Simulation summary

Calculations on half-Heusler MgNiSb with RPBE + Boltzmann transport with electron-phonon scattering (remark: the same calculation in r2SCAN missed its lab check) yield a resistivity due to electron-phonon scattering at 295 K of 9.83 μΩ-cm and an electron mean free path λ at 295 K, from the ρλ product and the phonon-limited resistivity of 11.0 nm.